First-principles data

| crystal | symmetry | case | functional | remark | result |
|---|---|---|---|---|---|
| lithium tantalate | R3c | LiNbO3-type, (0001)[-1100] shear, other stress components relaxed | r2SCAN | past the first instability in r2SCAN | strain energy (at 17.5% shear strain) 92.7 meV/atom; strain energy (at 18.4% shear strain) 100.6 meV/atom; strain energy (at 19.2% shear strain) 107.8 meV/atom; strain energy (at 21% shear strain) 122.6 meV/atom; strain energy (at 24.5% shear strain) 153.1 meV/atom |
| cobalt disilicide | Fm-3m | fluorite lattice, pulled along [100], free to deform laterally and in shear | r2SCAN | run without spin, though a magnetic state lies lower at the highest stress; past the first instability in r2SCAN | strain energy (at 30% tensile strain) 321.4 meV/atom; strain energy (at 32.5% tensile strain) 373.7 meV/atom; strain energy (at 35% tensile strain) 429.3 meV/atom; strain energy (at 37.5% tensile strain) 487.7 meV/atom; strain energy (at 40% tensile strain) 548.5 meV/atom; strain energy (at 42.5% tensile strain) 611.2 meV/atom |
| PtAl2 | Fm-3m | fluorite-type structure, in shear on (001) along [100], other stresses relaxed | r2SCAN | past the first instability in r2SCAN | strain energy (at 9.6% shear strain) 21.4 meV/atom; strain energy (at 10.5% shear strain) 24.8 meV/atom; strain energy (at 14% shear strain) 36.3 meV/atom |
| AlN | P63mc | ordered alloy with Sc on 1 of 4 Al sites, wurtzite structure, neutral Al3ScN4 cell of symmetry P3m1, Sc fills whole (0001) planes, in shear on (10-10) along [-12-10], other stresses relaxed | r2SCAN | - | strain energy (at 1.4% shear strain) 0.7 meV/atom; strain energy (at 3.5% shear strain) 4.7 meV/atom; strain energy (at 7% shear strain) 18.3 meV/atom; strain energy (at 10.5% shear strain) 39.8 meV/atom; strain energy (at 14% shear strain) 67.7 meV/atom; strain energy (at 17.5% shear strain) 100.0 meV/atom |